Computed values

CrPdAs(010) slab in Pnma, film 5.7 angstroms in thickness | r²SCAN | mean distance to the nearest neighbour: 2.504 Å | distance between the film's outermost nuclei: 4.100 Å | shortest distance between two atoms: 2.443 Å
Sc3SeS2 in Immm, neutral Sc vacancy (site 2 of 2), 30-atom cell, from the pure elements | r2SCAN+SOC (remark: doubtful: it includes the strain energy of another functional's geometry) | formation energy: 0.67 eV
BeGeAs2 in I-42d, (110) surface, 11.4 Å film | LDA | electron affinity: 4.79 eV
AgSe2O5 in P-1, neutral V_O (site 5 of 5), 32-atom cell, chemical potentials of the pure elements | r2SCAN+D3(BJ) (remark: doubtful: it includes the strain energy of another functional's geometry) | formation energy: 1.63 eV
MoCr4(110) slab in I4/m, film 9.1 angstroms in thickness | GGA-PBEsol | theoretical band gap: 0.00 eV
Cd2Hg3ZnS6 in P3m1, neutral V_S (site 5 of 6), 48-atom cell, chemical potentials of the pure elements | HSE06 (remark: doubtful: it includes the strain energy of another functional's geometry) | formation energy: 2.28 eV
Mg2Pt3Pd8 in P-1 | EAM (force field) | bulk modulus: 148 GPa
ScSeCl in Pmmn, sheet, 2 layers | GW (G₀W₀@r2SCAN) | theoretical band gap: 3.23 eV